formula & symmetry & case & theory & remark & result \\
\hline
zirconium cobalt germanide (Zr$_{3}$CoGe$_{2}$) & Pnma & (1 0 0) facet, 10.6 Å thick & PBEsol & - & calculated E$_{g}$ 0.00 eV \\
Cs2SrZn2S4 & C2/m & - & HISS & - & effective mass of electrons 0.30 mₑ \\
tetragonal YC2 & I4/mmm & F substituting for C, 1 in 16 & MS-PBEl & doubtful: it includes the strain energy of another functional's geometry & substitutional energy -2.02 eV \\
strontium palladium antimonide (SrPdSb) & - & thin (11$\bar{2}$0)-oriented layer, ca. 9 Å thick, in the ordered crystal's own setting, outermost Sb sites occupied by Bi & MS-PBEl & - & WF 3.71 eV \\